* Sc2MnRh3(010) surface in Cmmm, 19.7-Å-thick slab: r2SCAN meta-GGA average DOS within approximately ±0.2 eV of the Fermi level 0.400 states/eV per atom, spin polarisation of the electronic states near the Fermi level 1.05 %, maximum spin magnetic moment on a single atom 3.987 μ_B
* Sc2PdCuAl4 in Amm2, (110) surface, 8.8 Å film: r2SCAN meta-GGA average DOS within approximately ±0.2 eV of the Fermi level 0.546 states/eV per atom
* V3Cr(110) surface in P4/mmm, 8.2-Å-thick slab: DFT (PBEsol) average DOS within approximately ±0.2 eV of the Fermi level 1.248 states/eV per atom
* BaMg2Ag2Ga2(10-11) surface in R-3m, 7.8-Å-thick slab: r2SCAN meta-GGA average DOS within approximately ±0.2 eV of the Fermi level 0.534 states/eV per atom
* Y4RuNi3 in P4/mmm: r2SCAN meta-GGA average DOS within approximately ±0.2 eV of the Fermi level 0.524 states/eV per atom
* Fe3Pt2 in I4/mmm: TM average DOS within approximately ±0.2 eV of the Fermi level 0.792 states/eV per atom, spin polarisation of the electronic states near the Fermi level -61.00 %, maximum spin magnetic moment on a single atom 3.087 μ_B
* Ni2Si (dinickel silicide), (100) film, ca. 8 Å thick, outermost nickel exchanged for cobalt: HSE06 hybrid DFT average DOS within approximately ±0.2 eV of the Fermi level 0.166 states/eV per atom, spin polarisation of the electronic states near the Fermi level 38.79 %, maximum spin magnetic moment on a single atom 1.723 μ_B
* V9Mo2 in C2/m, (110) surface, 7.9 Å film: DFT (PBEsol) average DOS within approximately ±0.2 eV of the Fermi level 1.302 states/eV per atom
* Sr2CaAg3 in P-3m1, (11-20) surface, 8.0 Å film: SOGGA average DOS within approximately ±0.2 eV of the Fermi level 0.736 states/eV per atom
* Ag3Al7(110) surface in C2/m, 5.8-Å-thick slab: DFT (PBEsol) (remark: doubtful) average DOS within approximately ±0.2 eV of the Fermi level 0.357 states/eV per atom
* CrTiHfN3(11-20) surface in P3m1, 4.6-Å-thick slab: HSE06 hybrid DFT (remark: not the ground state; doubtful: the cells may be in different spin or electronic states, so their differences needn't come from the stated change) average DOS within approximately ±0.2 eV of the Fermi level 0.129 states/eV per atom, spin polarisation of the electronic states near the Fermi level 37.74 %
* UIrSi3 in I4mm, (100) surface, 8.2 Å film: r2SCAN meta-GGA (remark: doubtful: the cell isn't fully relaxed) average DOS within approximately ±0.2 eV of the Fermi level 0.558 states/eV per atom, spin polarisation of the electronic states near the Fermi level 42.44 %, maximum spin magnetic moment on a single atom 2.454 μ_B
* Hf6N5 in C2/m, (110) surface, 13.7 Å film: AM05 average DOS within approximately ±0.2 eV of the Fermi level 0.407 states/eV per atom
* Y2PdGe in Amm2: r2SCAN+SOC average DOS within approximately ±0.2 eV of the Fermi level 0.433 states/eV per atom, mean carrier speed at the Fermi energy 3.773 10⁵ m/s
* Ti3TaIn2C2 in P3m1, (11-20) surface, 4.7 Å film: r2SCAN+SOC average DOS within approximately ±0.2 eV of the Fermi level 0.668 states/eV per atom
* Ba2ZnIn, (110) film, about 14 Å thick: DFT (PBEsol) average DOS within approximately ±0.2 eV of the Fermi level 0.886 states/eV per atom